Simulation summary

Within r²SCAN, O-deficient site (V_O) with added S close to the a-HfO$_2$/a-In$_2$O$_3$ interface (distance from interface 1 into the amorphous In$_2$O$_3$: 0.6 Å) (remark: one site in one model; the glass itself may hold the carrier; the passivant doesn't stay bonded at the defect; includes a wider rearrangement of the stack; the same calculation in HSE06 missed its lab check) is found to have a (+6/0) charge transition level above the VBM of amorphous In$_2$O$_3$ of 1.09 eV.